compound; space group; system; theory; remark; result
MnAlO₃; P1̄, No. 2; +2.4% biaxial strain in the (001) plane; MACE-MPA-0 (machine-learned potential); -; "ΔE vs. the undeformed cell 12.49 meV per atom; average in-plane normal stress (+ tensile, − compressive) 8.290 GPa"
W2Mo2S3Se5; Cm; +2% biaxial strain in the (100) plane, other dimensions held; PET-OMat-S+D3(BJ) (machine-learned potential); -; "ΔE vs. the undeformed cell 11.03 meV per atom; average in-plane normal stress (+ tensile, − compressive) 4.475 GPa"
MgCdZnO₃; P3̄m1, No. 164; +2% biaxial strain in the (11-20) plane; SevenNet-l3i5 (machine-learned potential); -; "ΔE vs. the undeformed cell 6.593 meV per atom; average in-plane normal stress (+ tensile, − compressive) 4.654 GPa"
AgLaNCl; R3m, No. 160; +2% biaxial strain in the (0001) plane; DFT (LDA); -; "ΔE vs. the undeformed cell 6.725 meV per atom; average in-plane normal stress (+ tensile, − compressive) 2.778 GPa"
Zr₃Ti₃Hg₂; R32, No. 155; +1% biaxial strain in the (10-10) plane; PET-OMat-S (machine-learned potential); -; "ΔE vs. the undeformed cell 2.432 meV per atom; average in-plane normal stress (+ tensile, − compressive) 1.910 GPa"
Bi₇Sb; R3m, No. 160; +1% uniaxial strain along [0001]; BLYP; doubtful: it relaxed to a cell whose proportions differ from the given one's by over 8%; "ΔE vs. the undeformed cell 0.111 meV per atom; uniaxial normal stress (compression negative) 0.086 GPa"
SnGe₃O₈; C2/m, No. 12; +1% uniaxial strain along [001], other dimensions held; rigid-ion Morse (force field); -; "ΔE vs. the undeformed cell 1.240 meV per atom; uniaxial normal stress (compression negative) 3.936 GPa"
ScInGa₂O₆; Cm, No. 8; -1% biaxial strain in the (001) plane; SevenNet-0+D3(BJ) (machine-learned potential); -; "ΔE vs. the undeformed cell 1.372 meV per atom; average in-plane normal stress (+ tensile, − compressive) -1.806 GPa"
LaGa₂; P6/mmm, No. 191; -0.75% biaxial strain in the (0001) plane; PET-OMat-S (machine-learned potential); -; "ΔE vs. the undeformed cell 1.139 meV per atom; average in-plane normal stress (+ tensile, − compressive) -1.017 GPa"
α-quartz silicon dioxide; -; -1.6% biaxial strain in the (0001) plane; PET-OMat-S (machine-learned potential); -; "ΔE vs. the undeformed cell 2.068 meV per atom; average in-plane normal stress (+ tensile, − compressive) -1.581 GPa"
LaB₂C₂; P4/mbm, No. 127; +2% biaxial strain in the (001) plane, other dimensions held; PET-OMat-S (machine-learned potential); -; "ΔE vs. the undeformed cell 15.77 meV per atom; average in-plane normal stress (+ tensile, − compressive) 10.42 GPa"
Fe (elemental iron); I4/mmm, No. 139; -3.6% biaxial strain in the (110) plane, other dimensions held; PET-OMat-S (machine-learned potential); doubtful; "ΔE vs. the undeformed cell 42.03 meV per atom; average in-plane normal stress (+ tensile, − compressive) -20.94 GPa"